Calculated properties

Within DFT (r2SCAN), GeSi₅ in P2/m is found to have a ΔEf of 0.0 eV per atom.